| formula | space group | functional | 300 K nanowire resistivity for a square cross section 8 nm on a side [μΩ-cm] |
|---|---|---|---|
| ZrBe2 | P6_3/mmc, No. 194 | PBEsol | 63.4 |